Task: estimate the r2SCAN result for Sn2PSe (R-3m).
Answer: formation energy -0.17 eV/atom

Task: estimate the r2SCAN result for cubic La2W2O9 (I213).
Answer: formation energy -3.01 eV/atom
When La2W2O9 (P-1) is measured, the formation enthalpy is -3707 kJ/mol.

Task: estimate the r2SCAN result for MoZnGa2Ge (C2/m).
Answer: formation energy -0.05 eV/atom

Task: estimate the optB86b-vdW result for MgGaAl4 (Cmcm).
Answer: formation energy 0.02 eV/atom